First-principles data

Co2PdGeSi2 (P4/mmm), pressure: 12 GPa / PBEsol+SOC / magnetic moment per atom: 0.2 μ_B/atom
ScMnC2 (P4/nmm) / GGA-PBEsol / magnetic moment per atom: 0.3 μ_B/atom
FeRhPdGa (F-43m) / LDA / magnetic moment per atom: 0.8 μ_B/atom
Mn5NiCo6 (Cmmm) / r²SCAN / magnetic moment per atom: 2.2 μ_B/atom
Hf3VRh4 (I4/mmm), in the unit cell of Nb3VRh4 / HISS / magnetic moment per atom: 0.4 μ_B/atom
NbCoSe2 (P-4m2), +3.6% biaxial strain in the (001) plane / LDA / magnetic moment per atom: 0.1 μ_B/atom
UIn (P4/mmm) / PBEsol+SOC (remark: doubtful) / magnetic moment per atom: 0.7 μ_B/atom
fcc Ni, (110) biaxial strain, ε = +1% / PBEsol+SOC / magnetic moment per atom: 0.6 μ_B/atom [experiment: unstrained Ni (fcc, Fm-3m): saturation moment per atom = 0.606 μB (0 K)]
AgNi (P4/mmm) / WC / magnetic moment per atom: 0.1 μ_B/atom
MnFePtNi5 (Amm2), +2% [100] uniaxial strain / HSE / magnetic moment per atom: 1.4 μ_B/atom
Hf4V5 (I4/mmm) / GGA-PBEsol / magnetic moment per atom: 0.0 μ_B/atom
MnPt3Co2 (Pmm2) / r²SCAN / magnetic moment per atom: 1.5 μ_B/atom
TaNb5W4Co2 (I4mm), in the unit cell of TaNb5W4Mo2 / GGA-PBEsol / magnetic moment per atom: 0.2 μ_B/atom
MnRu2Li (R-3m), pressure: 12 GPa / TASK / magnetic moment per atom: 0.0 μ_B/atom
CoAlGe (P4/nmm) / GGA-PBEsol / magnetic moment per atom: 0.1 μ_B/atom
V2Pd3Au3 (Fmmm) / r2SCAN+rVV10 / magnetic moment per atom: 0.7 μ_B/atom
Fe3Ni (P6_3/mmc), pressure: 8 GPa / GGA-PBEsol / magnetic moment per atom: 0.7 μ_B/atom
LaV2O6 (C2/m), (010) biaxial strain, ε = +1.5% / GGA-PBEsol / magnetic moment per atom: 0.1 μ_B/atom
RbFeCl3 (Pm-3m), -1.5% [001] uniaxial strain / GGA-PBEsol / magnetic moment per atom: 0.0 μ_B/atom
Ni3Pt4Cu (P4/mmm), pressure: 5 GPa / GGA-PBEsol / magnetic moment per atom: 0.4 μ_B/atom
Fe4Rh5Zn (P4/mmm) / LAK / magnetic moment per atom: 1.8 μ_B/atom
Rh5Ni3 (I-4m2) / r²SCAN / magnetic moment per atom: 0.7 μ_B/atom
In2PbFeCl6 (R-3), -2.4% strain along [11-20], no Poisson relaxation / AM05 / magnetic moment per atom: 0.4 μ_B/atom
VCrB4 (Pmma), in the unit cell of VWB4 / rVV10+SOC / magnetic moment per atom: 0.3 μ_B/atom